DFT results

compound	symmetry	system	method	remark	result
Si-F bond breaking on halogen-etched silicon with H2O as the attacking species (SiH2(SiH3)-F cluster, aq.)	-	neat H₂O, associative path, 3 added explicit H₂O	PBE0-D3(BJ)/SMD//B3LYP-D4	this method missed its lab check; the change with temperature is unreliable	log10(k_Eyring/s⁻¹) per bond at 80 °C in pure water 2.6; log10(k_Eyring/s⁻¹) per bond at 160 °C in pure water 3.0
RhAl(110)/wz-GaN(0001)/RhAl(110) stack in short circuit	-	8 cation planes thick, CsCl-type RhAl strained to fit the film, abrupt single-domain model, at the interface that the polarization points away from	r2SCAN+rVV10	not checked against measurements; the electrode is strained by up to 7.4%	areal density of N(film)–Al(electrode) contacts 11.4 per nm²; minimum distance between N in the film and Al in the electrode 1.94 Å; mean contact distance d(N_film–Al_electrode) 2.04 Å; areal density of N(film)–Rh(electrode) contacts 4.6 per nm²; minimum distance between N in the film and Rh in the electrode 2.54 Å; mean contact distance d(N_film–Rh_electrode) 2.54 Å
Mo(110) (clean surface)	-	reaction CF3C2H4SH → C3H4F3S* + H* (by C-H scission), in-plane cell area 1.12 nm², pressure of the gas 10 Pa	transition-state theory on r2SCAN+rVV10	this method missed its lab check on sticking probabilities; assumes that the H is carried off; with estimated vibrations	common logarithm of the net per-site reaction rate in s⁻¹ at 150 °C, competition from other reactions ignored 4.3; common logarithm of the net per-site reaction rate in s⁻¹ at 250 °C, competition from other reactions ignored 4.3; common logarithm of the net per-site reaction rate in s⁻¹ at 350 °C, competition from other reactions ignored 4.3; common logarithm of the net per-site reaction rate in s⁻¹ at 450 °C, competition from other reactions ignored 4.2
amorphous indium gallium zinc oxide with an atomic ratio of In:Ga:Zn = 1:3:6	-	O atom (neighbours Zn at 1.92 Å (which has 5 O), Zn at 1.94 Å (4 O), Zn at 1.99 Å (5 O), Zn at 2.00 Å (5 O); 2.33 Å from the defect) at interstitial H (charge 0; as H on metal; nearest metals Zn at 1.8 Å, Zn at 2.4 Å, Ga at 2.7 Å, Ga at 2.8 Å and In at 3.3 Å)	HSE06 on r2SCAN geometries	a learned potential made the glass; the structure isn't a minimum in HSE06; this form is never the stable one in HSE06	¹⁷O isotropic hyperfine coupling constant -57.0 MHz; principal ¹⁷O hyperfine coupling constant of smallest magnitude -33.0 MHz; ¹⁷O HFC tensor principal value of intermediate magnitude -34.0 MHz; ¹⁷O HFC tensor principal value of greatest magnitude -103 MHz
conversion of surface-bound Me-amd and N2H4 into surface-bound HMe-amd and NH2NH on ruthenium (0001)	-	HMe-amd: N,N'-dimethylacetamidine, Me-amd: N,N'-dimethylacetamidinate	harmonic transition-state theory on r2SCAN+rVV10//rev-vdW-DF2	the same calculation in rev-vdW-DF2 missed its lab check on barriers	log10 of the forward rate constant in s⁻¹ at 200 °C, per site at unit coverages 6.7; log10 of the forward rate constant in s⁻¹ at 300 °C, per site at unit coverages 7.5; log10 of the forward rate constant in s⁻¹ at 400 °C, per site at unit coverages 8.1; log10(k_rev/s⁻¹) at 300 °C, per site at unit coverages 5.8
w-ZnO(10-10) (wurtzite) following HBr adsorption on the clean surface to θ = 3.0 nm⁻²	-	surface unit cell of 1.34 nm²	r2SCAN+rVV10	-	change in vacuum level on surface modification, aligned to the potential in the slab interior 0.39 eV
cubic zinc-blende AlN with 12.5% of the cations substituted by Ca and 12.5% by Hf	-	fully relaxed, single Al36Ca6Hf6N48 SQS	r2SCAN+rVV10	not checked against measurements	energy relative to the wurtzite phase 74.8 meV per formula unit
OCH3-terminated α-cristobalite SiO2(101) (4.9 OCH3/nm²)	-	band of the Si-O stretch of O bonded to C and Si (mixed with the motion of the slab's own bonds; O-C stretch of CH3 bonded to O; 8 modes per cell), 1.6 nm² supercell	r2SCAN+rVV10	less sure, as it couples to atoms that were held	relative contribution of the named vibration to the band 53 %
gaseous CFBrI⁺	-	singlet, cation of: bromofluoroiodomethyl radical	ωB97X-D3(BJ)	-	energy of zero-point vibrations 0.235 eV
SiCl4 on GaN(0001), top Ga atoms three-quarters OH-terminated and one-quarter H2O-terminated	-	associative (non-dissociative) adsorption at 0.95 nm⁻²	RPA+rSE@PBEsol//r2SCAN+rVV10	not checked against measurements; probably bound too strongly, as single excitations are large; partly dissociated, with a bond stretched by over 18%; the slab has an unscreened polarization field; the surface is metastable, as it has a lower form; at best metastable, as a reacted form is lower in r2SCAN+rVV10; a bond of the surface opens	adsorbate binding energy Eb (more negative = stronger binding) -0.53 eV
BCl3 adsorbed on freestanding monolayer h-BN	-	associative (non-dissociative) adsorption at 0.74 nm⁻²	ωB97M-V//r2SCAN+rVV10	not checked against measurements	adsorbate binding energy Eb (more negative = stronger binding) -0.42 eV
clean (10-10)-oriented GaN surface	-	reaction Zn (adatom) + Ga (top layer) → Zn (top layer) + Ga (adatom) (an adatom's exchange into the top layer), surface cell area 1.32 nm²	HSE06-D3(BJ)//r2SCAN+rVV10	not checked against measurements	activation barrier 1.27 eV; activation energy of the reverse reaction 1.48 eV
vacancy-compensated Ba-doped Pca2₁ HfO2, Ba on 3.12% of cation sites and vacancies on 1.56% of O sites	-	fully relaxed, single Hf31BaO63 SQS	r2SCAN+rVV10	not checked against measurements	Hill bulk modulus, BH 211 GPa; polycrystalline shear modulus in the Hill approximation 112 GPa
bare TiN(100) surface	-	reaction [C6H5S]* + Ru(tmm)(CO)3 → [C6H5S]Ru(tmm)(CO)2* + CO (Ru(tmm)(CO)3 = tricarbonyl(trimethylenemethane)ruthenium) at a full inhibitor layer of benzenethiol (bound by PhSH → C6H5S* + ½ H2; 2.8 per nm²), less one molecule per cell,, in-plane cell area 1.78 nm², pressure of the gas 10 Pa	transition-state theory on r2SCAN+rVV10	not checked against measurements; an unconfirmed saddle; its electronic state is in doubt; with estimated vibrations	common logarithm of the net per-site reaction rate in s⁻¹ at 150 °C, competition from other reactions ignored -10.1; common logarithm of the net per-site reaction rate in s⁻¹ at 250 °C, competition from other reactions ignored -8.6; common logarithm of the net per-site reaction rate in s⁻¹ at 350 °C, competition from other reactions ignored -7.6
a-InGaZnO4 (cooling rate 3 K/ps)	-	Ga atom (bonded to 5 O; to 4 O without the defect; 3.99 Å from the defect) at interstitial H (charge -1; as H on metal; nearest metals In at 1.9 Å, Zn at 1.9 Å, Zn at 2.5 Å, In at 3.2 Å and In at 3.3 Å)	DFT (r2SCAN)	not checked against measurements; a learned potential made the glass; usually not the lowest form at this charge; includes a lasting rearrangement of the glass; without the cell's charged background, about 0.2 eV higher per unit of positive charge; with the core hole its sign may differ	ΔEB(Ga 1s, initial state) with respect to the pristine-film Ga average -0.40 eV; initial-state ΔBE(Ga 1s) vs. the same atom without the defect -0.26 eV
the gas-phase dissociative electron attachment e⁻ + MoCpBr → MoCp⁻ + Br	-	-	CCSD(T)//ωB97X-D3(BJ)	not checked against measurements	thermochemical threshold Eth(0 K) 3.67 eV
O vacancy in an m-ZrO2(010) stack contacted on both sides by TiN(001) electrodes	-	d = 2.0 Å from the electrode's outermost plane, interface 2, 1 Ti + 2 Zr coordination, 9.2×10¹³ cm^-2	DFT-PBEsol	one site in one model; includes a wider rearrangement of the stack; not checked against measurements	E_form (EF = electrode Fermi level, μ referenced to molecular O2) 5.28 eV; scavenging energy to move this site's O into the electrode (negative if favourable) (on an inner site of the electrode's N in its middle plane, which is pushed towards the interface or into it) 6.62 eV; gettering energy of this site's O at pre-existing N vacancies in the electrode (negative = favorable) 1.03 eV; E(O moved to nearer interface) − E(O at this site) 0.05 eV
gaseous SiH4	-	name: silane	binary-encounter-Bethe (BEB) theory on Hartree-Fock orbitals with an ωB97M-V threshold	not checked against measurements	electron-impact total ionization cross section (TICS) at 200 eV 3.47 Å²; electron-impact total ionization cross section (TICS) at 500 eV 1.91 Å²; electron-impact total ionization cross section (TICS) at 1000 eV 1.13 Å²
monoclinic zirconia	#14	H_{i}-N_{O} associate, charge 0, on the O site with 3 Zr at 2.05 to 2.16 Å, atom: Zr with 6 O at 2.09 to 2.23 Å, 1 N at 2.13 Å and 1 H at 2.39 Å, 2.1 Å from the defect	DFT (r2SCAN)	-	ground-state partial charge on zirconium from Bader analysis 2.62 e; defect-induced change in the Bader charge on zirconium -0.04 e
adsorbate-free Pt(111)	-	one impact of a neutral 6.8 eV Xe atom, incidence angle 45° from the surface normal, impact parameters 1.17 and 1.94 Å to two top-layer Pt atoms, slab at 0 K, depth measured from the topmost host atom, positive inward	r2SCAN molecular dynamics	one trajectory, not a mean	ΔE_pot(t = 381.7 fs) 1.03 eV
isolated Zr atom on substrate-free 1H-WS2 single layer with a through-thickness S divacancy, one S atom missing from each face at the same lateral site	-	-	rev-vdW-DF2 on r2SCAN+rVV10 geometries	the same calculation in r2SCAN+rVV10 missed its lab check	E_sheet + E_free atom − E_sheet+atom at the most stable site 5.99 eV; transition-state energy for penetration relative to the free atom -1.05 eV; ΔE_min (ref. adatom on pristine sheet) -3.49 eV; transition-state energy for passing through the sheet, relative to an adatom on the pristine sheet 1.45 eV
β-phase Si3N4 (0001) surface with areal densities of 6.0 NH2/nm² and 6.0 NH/nm²	-	cell's unreacted N-H bonds (22, held in place) around the step N-H* + SiMe2(NMe2)2 → N-SiMe2(NMe2)* + HNMe2, 1.5 nm² supercell	PBEsol Born charges	not checked against measurements; the product may have lower forms; rough, from few k-points	post-reaction IR intensity summed over their stretching modes, with the field perpendicular to the surface 197 km/mol
SiBr2I2 on Si-terminated NbSi2(10-12)	-	-	rev-vdW-DF2	this method missed its lab check on binding energies	Gibbs free energy change on adsorption (harmonic) at 200 °C and 10 Pa 0.58 eV; Gibbs free energy change on adsorption (harmonic) at 300 °C and 10 Pa 0.85 eV; Gibbs free energy change on adsorption (harmonic) at 400 °C and 10 Pa 1.12 eV
carbon	#227	H_{i}-Si_{C} associate, lowest-energy configuration for each charge state	DFT (r2SCAN)	-	lowest principal value of the force dipole tensor at defect charge q = +1, Fermi level at the top of the valence band (positive when it dilates the crystal) 29.9 eV; median eigenvalue of Pij for q = +1 and EF = Ev (positive = lattice expansion) 30.5 eV; P_max(q = +1, EF = E_VBM), largest eigenvalue of the elastic dipole tensor (positive = expansion) 52.8 eV
reaction ZnCl(NH2)(g) + e⁻ → ZnCl(g) + NH2⁺(g) + 2e⁻	-	-	ωB97M-V//ωB97X-D3(BJ)	not checked against measurements	thermochemical threshold Eth(0 K) 14.62 eV
bare MgO(100) surface	-	O atom (in C5H7O2; bonded to C, and to Mg of the surface; accepting an H bond from O; one of 2 alike) of reacted acetylacetone (enol) (split into C5H7O2 (on Mg) and H (on O)), adsorbate coverage of 0.71 per nm²	PBEsol ΔSCF on r2SCAN+rVV10 geometries	not checked against measurements; other products may be lower	O 1s binding energy shift relative to O bonded to C in gas-phase acetylacetone -1.76 eV
Al on W's site in a stack of amorphous HfO2 between W(110) electrodes with 6.2 more O per nm²	-	in the electrode's outer plane at interface 1, at a site bonded to 2 O + 6 W, 8.8×10¹³ per cm²	LAK	one site in one model; includes a wider rearrangement of the stack; only its sign was checked against measurements	shift in electron barrier height (positive if the EWF increases) 0.01 eV
anatase TiO2	I41/amd	N on O's site, charge -1, C2v symmetry, local vibrational mode: the only one	RPBE at r2SCAN's lattice	its lab check passed, but had no case like this; may lie within the host's longitudinal optical band	harmonic wavenumber 900 cm-1
O vacancy binding two H atoms in a-Ga2O3	-	-	DFT (r2SCAN)	a learned potential made the glass; not checked against measurements	SD across sites of the minimum activation barrier for one-step recombination of two metal-bound H into H2 (charge state 0) 0.20 eV; site-to-site standard deviation of the lowest H hopping barrier, metal-to-metal hops, q = 0 0.43 eV; standard deviation across sites of the minimum single-step activation energy for 2 M–H → M–H + OH (M = metal, q = 0) 0.34 eV
a-InZnO (In:Zn = 1:1)	-	O atom (neighbours Zn at 2.00 Å (which has 4 O), Zn at 2.06 Å (5 O), In at 2.12 Å (6 O), In at 2.36 Å (6 O)), defect-free, melt-quenched sample 1, broadened by 1 eV, energy scale aligned to the experimental peak of ZnO	r2SCAN with half a core hole	such values missed their lab check; a learned potential made the glass	oxygen K-edge photoabsorption onset (defined by σ reaching 0.25 Mb) 531.73 eV; normalized first moment of the O K-edge XAS spectrum over 528–548 eV 538.41 eV; O K-edge XAS peak position (1st of 3 peaks) 534.2 eV; energy of the 2nd of 3 maxima in the oxygen K-edge X-ray absorption spectrum 536.3 eV; O K-edge XANES peak position (peak 3 of 3) 546.1 eV
amorphous indium gallium zinc oxide with an atomic ratio of In:Ga:Zn = 2:1:2	-	H atom (neighbours Ga at 1.53 Å (which has 3 O); nearest O at 2.70 and 2.75 Å; H at 2.08 Å) at an O vacancy holding two H (charge 0; as two H on metals; the missing O was bonded to 3 In and 1 Ga; nearest metals Ga at 1.9 Å, In at 2.3 Å, In at 2.6 Å, In at 2.6 Å and Ga at 3.3 Å)	LAK on r2SCAN geometries	such values missed their lab check, which had only other elements; a learned potential made the glass	quadrupolar coupling C_Q(²H) 0.090 MHz; ηQ 0.04
H-transfer step from adsorbed IrH(PF3)2 to the Ir(111) surface, IrH(PF3)2* → Ir(PF3)2* + H*	-	-	RPBE//rev-vdW-DF2	-	energy barrier for the surface reaction from the adsorbed initial state 0.21 eV